First-principles data

compound, system, functional, remark, "min. hopping barrier (single hop), H moving among metals, charge state -1 [eV]"
interstitial hydrogen in low-density amorphous InGaZnO4 (4.75 g/cm³), average over sites, DFT (r2SCAN), a learned potential made the glass; not checked against measurements; in r2SCAN it would probably ionise first at some sites, 0.69